Formula; Case; Functional; Remark; Stable charge with the Fermi level at the VBM of 4H-SiC [e]; Stable charge with the Fermi level at the CBM of 4H-SiC [e]
interstitial H near the interface of SiO2 on 4H-SiC(11-20); 6.8 Å into the 4H-SiC from interface 1, bonded to 1 C + 1 Si at charge +1, bonded to 4 Si at charge -1; HSE06; "one site in one model; shallow levels aren't counted; its depth differs with its charge"; 1; -1